Calculated properties

We ran PET-OMat-S (machine-learned potential) on In3GaAs2Sb2 (Amm2) (+2% biaxial (010) strain at constant perpendicular cell length) and found that its strain energy is 7.738 meV atom⁻¹ and its average in-plane stress (tensile positive) is 1.872 GPa.
When atokite (Pd3Sn) (+3% biaxial (111) strain at constant perpendicular cell length) is calculated with r²SCAN, the strain energy is 30.85 meV atom⁻¹ and the average in-plane stress (tensile positive) is 9.380 GPa.
When MgTiAg4 (Cmmm) (-0.75% uniaxial strain parallel to [100]) is calculated with MACE-MPA-0 (machine-learned potential), the strain energy is 0.451 meV atom⁻¹ and the uniaxial stress (+ tensile, − compressive) is -1.072 GPa.
We ran PET-OMat-S (machine-learned potential) on NaAuO2 (sodium aurate) (Cmcm) (uniaxial strain ∥ [010]: +3%, transverse dimensions constant) and found that its strain energy is 4.252 meV atom⁻¹ and its uniaxial stress (+ tensile, − compressive) is 2.755 GPa.
We ran MACE-MPA-0 (machine-learned potential) on Y3CoTe (P21/m) ([010]–[100] shear strain: +4.5%) and found that its strain energy is 5.137 meV atom⁻¹ and its σ_shear is 1.391 GPa.
We ran PET-OMat-S+D3(BJ) (machine-learned potential) on CsK2RhO2 (I4/mmm) ((001) in-plane biaxial strain of +2%) and found that its strain energy is 3.083 meV atom⁻¹ and its average in-plane stress (tensile positive) is 1.038 GPa.
We ran SevenNet-l3i5 (machine-learned potential) on MoRu2Al6 (Fmmm) ((001) in-plane biaxial strain of -0.5%) and found that its strain energy is 0.517 meV atom⁻¹ and its average in-plane stress (tensile positive) is -1.111 GPa.
We ran PET-OMat-S (machine-learned potential) on Ca2LaInS4 (P2/m) ((001) in-plane biaxial strain of +2.4%) and found that its strain energy is 6.819 meV atom⁻¹ and its average in-plane stress (tensile positive) is 1.730 GPa.
When Mn4Ni5 (I4/mmm) (+3% biaxial (001) strain at constant perpendicular cell length) is calculated with CHGNet 0.3.0 (machine-learned potential) (remark: not the ground state), the strain energy is 12.64 meV atom⁻¹ and the average in-plane stress (tensile positive) is 5.680 GPa.
We ran PET-OMAD-S+D3(BJ) (machine-learned potential) on K2NiF4-type dicalcium germanate (I4/mmm) (+0.5% uniaxial strain parallel to [110]) and found that its strain energy is 0.190 meV atom⁻¹ and its uniaxial stress (+ tensile, − compressive) is 1.084 GPa.
When Zr2PdSi2 (Immm) (+2% uniaxial strain along [010]) is calculated with PET-MAD-S 1.6 (machine-learned potential), the strain energy is 3.553 meV atom⁻¹ and the uniaxial stress (+ tensile, − compressive) is 3.407 GPa.
When Co6HfZr2Si6 (C2/m) ([010]–[001] shear strain: +5.4%) is calculated with CHGNet 0.3.0 (machine-learned potential), the strain energy is 8.032 meV atom⁻¹ and the σ_shear is 3.701 GPa.